Simulation summary

1. 5-coordinated surface site of GaF$_{3}$ (01-12), ligand transfer F* + HCl → Cl* + HF, which hands Cl to a top Ga atom (originally bonded to 5 F), periodic surface cell, 2.01 nm² in area: r2SCAN+rVV10 (remark: the ligand ends on another atom) Cl-Ga distance in the product between the atoms that were meant to bond 3.87 Å